hybrid DFT (HSE06) predicts that F-43m InAs(110) on F-43m AlSb(110) has a valence band offset (InAs relative to AlSb) of -0.26 eV. When the interface of InAs with AlSb is measured, the valence band offset is 0.11 eV (AlSb's edge is the higher, 300 K). r2SCAN+rVV10 with HSE06 band edges gives the PbSe(111) [Fm$\bar{3}$m]/Ag$_{5}$SbS$_{4}$(010) [Cmc2$_{1}$] interface a valence band offset (PbSe relative to Ag$_{5}$SbS$_{4}$) of 1.50 eV. hybrid DFT (HSE06) gives the ZnSiAs$_{2}$(100) [I$\bar{4}$2d]/ZnSe(100) [F$\bar{4}$3m] interface, coincidence cell 2 (remark: not checked against measurements) a valence band offset (ZnSiAs$_{2}$ relative to ZnSe) of 0.46 eV and a conduction band offset (ZnSiAs$_{2}$ relative to ZnSe) of -0.19 eV. r2SCAN+rVV10 with HSE06 band edges gives the ZrO$_{2}$(110) [Pca2$_{1}$]/CdCN$_{2}$(01$\bar{1}$2) [R$\bar{3}$m] interface a valence band offset (ZrO$_{2}$ relative to CdCN$_{2}$) of -1.47 eV and a conduction band offset (ZrO$_{2}$ relative to CdCN$_{2}$) of 0.43 eV. r2SCAN+rVV10 with HSE06 band edges gives the MgNb$_{2}$O$_{6}$(100) [Pbcn]/HfO$_{2}$(210) [Pca2$_{1}$] interface a valence band offset (MgNb$_{2}$O$_{6}$ relative to HfO$_{2}$) of -0.49 eV and a conduction band offset (MgNb$_{2}$O$_{6}$ relative to HfO$_{2}$) of -1.35 eV. r2SCAN+rVV10 with HSE06 band edges predicts that P42/mnm MnF2(100) on Fm-3m PbS(110) has a valence band offset (MnF$_{2}$ relative to PbS) of -1.45 eV. r2SCAN+rVV10 with HSE06 band edges predicts that Fm-3m GeTe(100) on P-4m2 HgCdTe2(001) [zincblende (100)] has a valence band offset (GeTe relative to HgCdTe$_{2}$) of 0.73 eV and a conduction band offset (GeTe relative to HgCdTe$_{2}$) of 0.58 eV. r2SCAN+rVV10 with HSE06 band edges predicts that the Sr$_{2}$NI(10$\bar{1}$4) [R$\bar{3}$m]/In$_{6}$S$_{7}$(001) [P2$_{1}$/m] interface has a valence band offset (Sr$_{2}$NI relative to In$_{6}$S$_{7}$) of -1.30 eV and a conduction band offset (Sr$_{2}$NI relative to In$_{6}$S$_{7}$) of 0.79 eV. r2SCAN+rVV10 with HSE06 band edges gives the CaSb$_{2}$O$_{6}$(10$\bar{1}$2) [P$\bar{3}$1m]/HfZrO$_{4}$(001) [P2$_{1}$] [ferroelectric hafnia (100)] interface a valence band offset (CaSb$_{2}$O$_{6}$ relative to HfZrO$_{4}$) of 0.18 eV and a conduction band offset (CaSb$_{2}$O$_{6}$ relative to HfZrO$_{4}$) of -0.74 eV. r2SCAN+rVV10 with dielectric-dependent hybrid r2SCAN band edges gives I-42d ZnSnP2(100) on P-4m2 Ga2AsP(001) [zincblende (100)], fit 4 (remark: not checked against measurements) a valence band offset (ZnSnP$_{2}$ relative to Ga$_{2}$AsP) of -0.13 eV and a conduction band offset (ZnSnP$_{2}$ relative to Ga$_{2}$AsP) of -0.19 eV. r2SCAN+rVV10 with dielectric-dependent hybrid r2SCAN band edges predicts that the AlInAs$_{2}$(001) [P$\bar{4}$m2] [zincblende (100)]/GaAs(100) [F$\bar{4}$3m] interface, coincidence cell 2 (remark: not checked against measurements) has a valence band offset (AlInAs$_{2}$ relative to GaAs) of -0.22 eV and a conduction band offset (AlInAs$_{2}$ relative to GaAs) of 0.02 eV. r2SCAN+rVV10 with HSE06 band edges predicts that the B$_{6}$P(01$\bar{1}$2) [R$\bar{3}$m]/MgSiAs$_{2}$(100) [I$\bar{4}$2d] interface has a valence band offset (B$_{6}$P relative to MgSiAs$_{2}$) of -0.88 eV and a conduction band offset (B$_{6}$P relative to MgSiAs$_{2}$) of 0.57 eV.